Simulation summary

Within HSE06 + SOC, CdTe/Hg0.3125Cd0.6875Te on CdTe(001) is found to have a conduction band offset E_c(Hg0.3125Cd0.6875Te) − E_c(CdTe) of -0.400 eV, a valence band offset E_v(CdTe) − E_v(Hg0.3125Cd0.6875Te) of -0.170 eV, a calculated E_g(CdTe) of 1.266 eV and a calculated E_g(Hg0.3125Cd0.6875Te) of 0.696 eV.

the Si1−xGex (x = 0.15625)/Si1−xGex (x = 0.375) heterojunction, pseudomorphic on Si(001) was studied in HSE06 + SOC, where its conduction band offset E_c(Si0.625Ge0.375) − E_c(Si0.84375Ge0.15625) equals 0.082 eV, its valence band offset E_v(Si0.84375Ge0.15625) − E_v(Si0.625Ge0.375) equals -0.227 eV, its calculated E_g(Si0.84375Ge0.15625) equals 1.001 eV and its calculated E_g(Si0.625Ge0.375) equals 0.856 eV.

the In0.0625Al0.5Ga0.4375N/GaN heterojunction, pseudomorphic on GaN(10−10) was studied in HSE06 + SOC, where its conduction band offset E_c(GaN) − E_c(In0.0625Al0.5Ga0.4375N) equals -0.284 eV, its calculated E_g(In0.0625Al0.5Ga0.4375N) equals 3.657 eV and its calculated E_g(GaN) equals 3.222 eV.

the InxGa1−xSb (x = 0.8125)/InxAl1−xSb (x = 0.75) heterojunction, pseudomorphic on In0.8125Ga0.1875Sb(110) was studied in HSE06 + SOC, where its conduction band offset E_c(In0.75Al0.25Sb) − E_c(In0.8125Ga0.1875Sb) equals 0.313 eV, its valence band offset E_v(In0.8125Ga0.1875Sb) − E_v(In0.75Al0.25Sb) equals 0.105 eV, its calculated E_g(In0.8125Ga0.1875Sb) equals 0.087 eV and its calculated E_g(In0.75Al0.25Sb) equals 0.504 eV.

the InAs/InP1−xSbx (x = 0.375) heterojunction, pseudomorphic on InAs(001) was studied in HSE06 + SOC, where its conduction band offset E_c(InP0.625Sb0.375) − E_c(InAs) equals 0.445 eV, its valence band offset E_v(InAs) − E_v(InP0.625Sb0.375) equals -0.214 eV, its calculated E_g(InAs) equals 0.300 eV and its calculated E_g(InP0.625Sb0.375) equals 0.531 eV.

Within a dielectric-dependent hybrid + SOC, La0.5Bi0.5GaO3/La0.5Y0.5ScO3 on SrTiO3(001) (remark: this method failed a lab check: barrier for electrons) is found to have a conduction band offset E_c(La0.5Y0.5ScO3) − E_c(La0.5Bi0.5GaO3) of 1.608 eV.

the AlAs1−xSbx (x = 0.875)/GaSb heterojunction, pseudomorphic on GaSb(110) was studied in HSE06 + SOC, where its conduction band offset E_c(GaSb) − E_c(AlAs0.125Sb0.875) equals -0.406 eV, its valence band offset E_v(AlAs0.125Sb0.875) − E_v(GaSb) equals -0.517 eV, its calculated E_g(AlAs0.125Sb0.875) equals 1.517 eV and its calculated E_g(GaSb) equals 0.593 eV.

Within HSE06 + SOC, the Hg0.25Cd0.75Se0.375Te0.625/Cd0.625Mg0.375Se0.0625Te0.9375 heterojunction, pseudomorphic on CdTe(001) is found to have a conduction band offset E_c(Cd0.625Mg0.375Se0.0625Te0.9375) − E_c(Hg0.25Cd0.75Se0.375Te0.625) of 0.899 eV, a valence band offset E_v(Hg0.25Cd0.75Se0.375Te0.625) − E_v(Cd0.625Mg0.375Se0.0625Te0.9375) of 0.225 eV, a calculated E_g(Hg0.25Cd0.75Se0.375Te0.625) of 0.634 eV and a calculated E_g(Cd0.625Mg0.375Se0.0625Te0.9375) of 1.759 eV.